Computed values

LiAlO2 [I41/amd] by G₀W₀@r²SCAN → offset of the smallest direct gap above the band gap in G0W0 starting from r2SCAN 0.23 eV